First-principles data

r²SCAN+U predicts that rhombohedral Mn4ZnO8 (R-3m, #166) has a one-dimensional rms displacement of Zn atoms at 0 K of 0.045 Å, a one-dimensional rms displacement of Mn atoms at 0 K of 0.039 Å and a one-dimensional rms displacement of O atoms at 0 K of 0.052 Å.
r²SCAN gives monoclinic Rb2(NH3)2C2 (C2/m, #12) a one-dimensional rms displacement of Rb atoms at 298 K of 0.174 Å, a one-dimensional rms displacement of C atoms at 298 K of 0.178 Å, a one-dimensional rms displacement of N atoms at 298 K of 0.178 Å and a one-dimensional rms displacement of H atoms at 298 K of 0.210 Å.